First-principles data

| compound | symmetry | functional | result |
|---|---|---|---|
| NaPaP₂ (sodium protactinium phosphide) | R3̄m, #166 | DFT-r2SCAN | electron effective mass in the ab plane 6.2 mₑ; me* along c 2.0 mₑ |
| SrCa₇Mn₆Ti₂O₂₄ | Amm2, #38 | r²SCAN+U | electron effective mass along a 0.33 mₑ; me* along c 0.83 mₑ; electron effective mass along b 0.84 mₑ |
| ordered Cs₀.₂₅K₀.₇₅H | I4/mmm, #139 | r²SCAN+rVV10 | electron effective mass in the ab plane 0.54 mₑ; me* along c 0.52 mₑ |
| CsSb₂O₄(PO₄) | C2/m, #12 | DFT-r2SCAN | effective electron mass at 4° to the a direction 0.38 mₑ; electron effective mass along b 0.43 mₑ; electron effective mass at 4° from the normal to the ab plane 0.57 mₑ |
| Li₃Np₂TiS₆ (lithium neptunium titanium sulfide) | C2/m, #12 | DFT-r2SCAN | effective electron mass at 2° to the a direction 0.26 mₑ; electron effective mass along b 1.3 mₑ; electron effective mass at 2° from the normal to the ab plane 3.6 mₑ |
| Na₆GaAs₃ (sodium gallium arsenide) | P1̄, #2 | DFT-r2SCAN | effective electron mass at 7° to the a direction 0.13 mₑ; conduction-band effective mass 10° off the ac-plane normal 0.14 mₑ; electron effective mass at 2° from the normal to the ab plane 0.34 mₑ |
| Fr₂SeO₃ | P3̄m1, #164 | r²SCAN+rVV10 | electron effective mass in the ab plane 2.3 mₑ; me* along c 3.2 mₑ |
| Ca₃SiO | Imma, #74 | DFT-r2SCAN | electron effective mass along a 0.14 mₑ; me* along c 0.14 mₑ; electron effective mass along b 0.15 mₑ |
| C₂PN₃Cl₄ | Cmcm, #63 | r²SCAN+rVV10 | me* along c 3.9 mₑ; electron effective mass along b 6.6 mₑ; electron effective mass along a 10 mₑ |
| SiH₂Se | Pnna, #52 | r²SCAN+rVV10 | electron effective mass along a 0.45 mₑ; electron effective mass along b 1.1 mₑ; me* along c 1.1 mₑ |
| barium carbonate | C2/m, #12 | DFT-r2SCAN | electron effective mass along b 0.55 mₑ; electron effective mass at 7° from the normal to the ab plane 0.79 mₑ; effective electron mass at 7° to the a direction 2.4 mₑ |
| iron(II) pyrophosphate | C2/m, #12 | r²SCAN+U | effective electron mass at 11° to the a direction 1.3 mₑ; electron effective mass along b 1.6 mₑ; electron effective mass at 11° from the normal to the ab plane 1.6 mₑ |
| TlAgSe (thallium silver selenide) | Pnma, #62 | DFT-r2SCAN | electron effective mass along b 0.19 mₑ; electron effective mass along a 0.28 mₑ; me* along c 0.46 mₑ |
| Ca₂MnWN₄ (calcium manganese tungsten nitride) | Pmn2₁, #31 | DFT-r2SCAN | electron effective mass along a 1.8 mₑ; me* along c 1.8 mₑ; electron effective mass along b 1.9 mₑ |
| Yb3O4Br | Cmcm | DFT-r2SCAN | electron effective mass along a 5.7 mₑ; me* along c 21 mₑ |
| Rb₂Cd₂Si₂O₇ | P3̄1m, #162 | DFT-r2SCAN | electron effective mass in the ab plane 0.40 mₑ; me* along c 0.43 mₑ |
| CuHgSI | Pna2₁, #33 | r²SCAN+rVV10 | me* along c 0.20 mₑ; electron effective mass along b 0.27 mₑ; electron effective mass along a 0.32 mₑ |
| ReSbO₆ | P2₁/m, #11 | DFT-r2SCAN | electron effective mass along b 1.1 mₑ; effective electron mass at 12° to the a direction 1.6 mₑ; electron effective mass at 12° from the normal to the ab plane 4.7 mₑ |
| SrAgZn₂F₈ (strontium silver zinc fluoride) | I4̄, #82 | DFT-r2SCAN | electron effective mass in the ab plane 5.1 mₑ |
| NaAuF₅ (sodium gold fluoride) | P1̄, #2 | DFT-r2SCAN | effective electron mass at 2° to the [101] direction 6.0 mₑ; effective electron mass at 11° to the [11̄0] direction 29 mₑ |
| RbAuH₃ (rubidium gold hydride) | I4/mmm, #139 | DFT-r2SCAN | electron effective mass in the ab plane 0.34 mₑ; me* along c 9.8 mₑ |
| AuGaSe₂ (gold gallium selenide) | I4̄2m, #121 | r²SCAN+rVV10 | electron effective mass in the ab plane 0.48 mₑ; me* along c 0.61 mₑ |
| Bi₂₄O₃₃(AsO₄)₂ | P222, #16 | DFT-r2SCAN | me* along c 0.38 mₑ; electron effective mass along a 1.3 mₑ; electron effective mass along b 4.0 mₑ |
| C₁₃H₈Co₂MoO₇ | P1̄, #2 | r²SCAN+rVV10 | effective electron mass at 5° to the a direction 39 mₑ |